Simulation summary

bare Ru(0001), reaction [C2H3O2]* + Ru(PhEt)(Et-chd) → [C2H3O2]Ru(PhEt)* + Et-chd (Ru(PhEt)(Et-chd) = (1-ethyl-1,4-cyclohexadiene)(ethylbenzene)ruthenium) at a full inhibitor layer of acetic acid (bound by AcOH → C2H3O2* + ½ H2; 7.6 per nm²), less one molecule per cell,, 1.57 nm² cell, gas at 10 Pa
functional: transition-state theory on rev-vdW-DF2//r2SCAN+rVV10
remark: not checked against measurements; from a constrained structure, not a true saddle; with estimated vibrations
log10 of net reaction events per site per second at 150 °C, disregarding competing reactions: -26.6
log10 of net reaction events per site per second at 250 °C, disregarding competing reactions: -21.6
log10 of net reaction events per site per second at 350 °C, disregarding competing reactions: -18.1

bare W(110) surface, reaction Hf(OtBu)4 → C16H35HfO4* + H* (by C-H scission; Hf(OtBu)4 = tetrakis(tert-butoxo)hafnium) at a full inhibitor layer of butylphosphonic acid (bound by BuPO3H2 → PC4H10O3* + ½ H2; 5.4 per nm²), less one molecule per cell,, 1.48 nm² cell, gas at 10 Pa
functional: transition-state theory on optB88-vdW//r2SCAN+rVV10
remark: not checked against measurements; from a constrained structure, not a true saddle; the final products' energy is unknown; the reference layer relaxed to a lower form; with estimated vibrations
log10 of net reaction events per site per second at 150 °C, disregarding competing reactions: -50.0
log10 of net reaction events per site per second at 250 °C, disregarding competing reactions: -41.9
log10 of net reaction events per site per second at 350 °C, disregarding competing reactions: -36.3